r2SCAN predicts that Mg31ZnO32 (space group #221) has a m*_DOS (electrons) of 0.38 m_0, an electron effective density of states (Nc) at 300 K of 5.8e+18 cm⁻³, an energy separation to the next conduction band of 2.23 eV, a hole effective mass of 3.9 m_0, a m*_DOS,h of 7.0 m_0 and an effective density of states in the valence band at 300 K of 4.6e+20 cm⁻³. r²SCAN shifted to the HSE06 gap gives Ba2CdSi2O7 (space group #113) a lowest photon energy with direct absorption coefficient α_dir ≥ 1 μm⁻¹ of 5.68 eV, a theoretical blueshift of the absorption onset from the bandgap of 0.62 eV, a lowest photon energy with direct absorption coefficient α_dir ≥ 10 μm⁻¹ of 6.38 eV, a direct contribution to the absorption coefficient at 589 nm of 0.00 per μm and an ideal solar cell efficiency for a 0.5 μm thick absorber with direct absorption only of 0.0 %. r2SCAN gives ZrCo6Ge6 (space group #71) a PDOS(EF) of zirconium 4d orbitals per eV per atom of Zr of 1.15, a PDOS(EF) of cobalt 3d orbitals per eV per atom of Co of 0.73, a PDOS(EF) of germanium 4s orbitals per eV per atom of Ge of 0.043 and a PDOS(EF) of germanium 4p orbitals per eV per atom of Ge of 0.19. r²SCAN+rVV10 gives Cs3Sn2GeBr9 (space group #164) an E above hull of 15 meV per atom, an atomization energy per atom of 3.09 eV atom⁻¹, a ρ_calc of 4.33 g/cm^3 and a formation energy with SOC of -1.306 eV atom⁻¹. HSE06 gives Y3MnInS7 (space group #173) a theoretical energy band gap of 2.92 eV. r2SCAN gives K3Cr(CN)6 (space group #14) a number of 3p electrons per potassium atom in filled states of 6.0, a band center ε_3p − E_VBM of occupied K states of -11.36 eV, a number of 3d electrons per chromium atom in filled states of 4.6, a band center ε_3d − E_VBM of occupied Cr states of -1.50 eV, a number of 2p electrons per carbon atom in filled states of 2.5 and a band center ε_2p − E_VBM of occupied C states of -2.58 eV. r²SCAN+rVV10 gives HfPSe (space group #129) an Im ε_inter at ħω = 0.5 eV of 13, an Im ε_inter at ħω = 0.75 eV of 7.2, an Im ε_inter at ħω = 1 eV of 6.9, an Im ε_inter at ħω = 1.25 eV of 8.9, an Im ε_inter at ħω = 1.5 eV of 9.4 and an Im ε_inter at ħω = 2 eV of 6.6. r2SCAN gives Zn3Ga2Sn (space group #12) a PDOS(EF) of zinc 3d orbitals per eV per atom of Zn of 0.010, a PDOS(EF) of gallium 4s orbitals per eV per atom of Ga of 0.095, a PDOS(EF) of gallium 4p orbitals per eV per atom of Ga of 0.36, a PDOS(EF) of tin 5s orbitals per eV per atom of Sn of 0.087 and a PDOS(EF) of tin 5p orbitals per eV per atom of Sn of 0.45. r²SCAN+U+rVV10 gives CdMnBr4 (space group #10) an E_form of -1.15 eV atom⁻¹. r2SCAN gives Pd2SbTe2 (space group #12) a first-neighbor distance r(Pd–Sb) of 2.69 Å and a first-neighbor distance r(Pd–Te) of 2.70 Å. r2SCAN gives L10 CrPt a first-neighbor distance r(Cr–Pt) of 2.72 Å. r2SCAN predicts that double perovskite Sr2DyNbO6 has an E_form of -3.40 eV atom⁻¹. r2SCAN gives Y3Fe (space group #63) an elastic stiffness C11 of 86.1 GPa, an elastic stiffness C12 of 33.3 GPa, an elastic stiffness C13 of 26.0 GPa, an elastic stiffness C22 of 66.4 GPa, an elastic stiffness C23 of 28.3 GPa and an elastic stiffness C33 of 86.7 GPa. r²SCAN+rVV10 shifted to the HSE06 gap predicts that NaTl2GaI4 (space group P2/m) has a n∞ of 2.38, a high-frequency dielectric constant of 5.66, a real part of the complex refractive index at 589 nm of 2.60, a long-wavelength Δn of 0.044, a birefringence at 589 nm of 0.047 and a lowest photon energy with direct absorption coefficient α_dir ≥ 1 μm⁻¹ of 2.46 eV. r²SCAN+U predicts that CrTi3Sb2(PO4)6 (space group #1) has a m*_DOS (electrons) of 9.5 m_0, an electron effective density of states (Nc) at 300 K of 7.3e+20 cm⁻³, a gap to the next-higher conduction band in the same spin channel of 0.00 eV, a separation between Ec↑ and Ec↓ of 0.09 eV, a m*_DOS,h of 9.4 m_0 and an effective density of states in the valence band at 300 K of 7.2e+20 cm⁻³. r²SCAN+U predicts that Sr2FeSbO6 (space group P21/c) has an EFG Vzz (Sr) of -3.10 ×10²¹ V/m², a strontium electric field gradient (EFG) asymmetry parameter of 0.22, an absolute value of the nuclear quadrupole coupling constant of strontium of 22.8 MHz, a highest Sr NQR frequency of 3.79 MHz, an EFG Vzz (Fe) of 0.31 ×10²¹ V/m² and an iron electric field gradient (EFG) asymmetry parameter of 0.17. r²SCAN+rVV10 predicts that Cs2K3NaCl6 (space group #12) has a volume of 32.7 A^3/atom. r²SCAN+U gives Cu3Mn(SeO3)4 (space group P-1) a CBM effective mass of 3.40 m_0. r²SCAN+rVV10 predicts that CsLuZnTeSe2 (space group #63) has a band center ε_4p − E_VBM of occupied Se states of -2.08 eV. HSE06 predicts that CuMg6ZnO8 (space group #123) has a maximum absolute local magnetic moment on Cu (atomic-sphere integration) of 0.77 Bohr magnetons. r²SCAN+U gives Cs2SrPu2O7 (space group #39) a mean Bader charge on cesium atoms of 0.84 e, a mean Bader charge on strontium atoms of 1.64 e, a mean Bader charge on plutonium atoms of 2.58 e and a mean Bader charge on oxygen atoms of -1.21 e. r2SCAN predicts that V3FeCo4 (space group #38) has a first-neighbor distance r(V–Fe) of 2.39 Å, a first-neighbor distance r(V–Co) of 2.40 Å and a dNN(Co–Co) of 2.44 Å. r2SCAN predicts that SrIr2Al10 (space group Cmcm) (remark: metallic, and in good metals electrons carry most of the heat) has a bulk modulus divided by modulus of rigidity of 1.43, a longitudinal wave velocity of 6.34 km/s, a transverse sound velocity of 3.82 km/s, an average speed of sound of 4.22 km/s, a θD of 493 K and a minimal lattice thermal conductivity (k_min) of 1.2 W/m-K. r2SCAN gives SrCa2Ga2Al2 (space group R-3m) an average Bader volume of Sr of 21.9 Å3, an average Bader volume of Ca of 16.8 Å3, an average Bader volume of Ga of 39.1 Å3 and an average Bader volume of Al of 24.2 Å3. r2SCAN predicts that TiIrPtGa (space group #119) has an elastic stiffness C11 of 317 GPa, an elastic stiffness C12 of 222 GPa, an elastic stiffness C13 of 162 GPa, an elastic stiffness C33 of 389 GPa, an elastic stiffness C44 of 86.4 GPa and an elastic stiffness C66 of 190 GPa. r2SCAN predicts that Zr6C5 (space group #15) has a shear modulus μ of 147 GPa, a Young's modulus (Y) of 352 GPa, a Poisson's ratio ν of 0.19, a ρ_calc of 6.39 g/cm^3, a bulk modulus under hydrostatic loading of 192 GPa and a universal anisotropy index (5G_V/GR + KV/KR − 6) of 0.02. HSE06 gives Pr6N3S4Br (space group Pnma) (remark: 4f levels left out) a theoretical smallest direct gap of 2.38 eV. r2SCAN predicts that WPd4Ag (space group Pmmm) has a real part of the relative permittivity at 633 nm of -4.9 and an absorptive part ε2 of the complex permittivity for 633 nm light of 29. r²SCAN+rVV10 gives La2PtTe (space group #166) a dip position in the reflection spectrum of 600 nm and a dip reflectance of 19 %. r²SCAN+rVV10 predicts that K2GeOS2 (space group C2/m) has an E_form of -1.41 eV atom⁻¹. r2SCAN predicts that PdAg4Au4 (space group #139) (remark: metallic, and in good metals electrons carry most of the heat) has a bulk modulus divided by modulus of rigidity of 3.81, a longitudinal wave velocity of 3.55 km/s, a transverse sound velocity of 1.56 km/s, an average speed of sound of 1.76 km/s, a θD of 204 K and a minimal lattice thermal conductivity (k_min) of 0.56 W/m-K. HSE06 gives Rb8Ni3O8 (space group C2/m) a theoretical smallest direct gap of 2.72 eV.